Formula & Symmetry & Case & Functional & Remark & Highest zone-center phonon frequency [cm⁻¹] \\
\hline
hexagonal Ti$_{2}$AgPdGa$_{2}$ & P$\bar{6}$m2 & at 12 GPa & MACE-MPA-0 (machine-learned potential) & without LO-TO splitting & 259 \\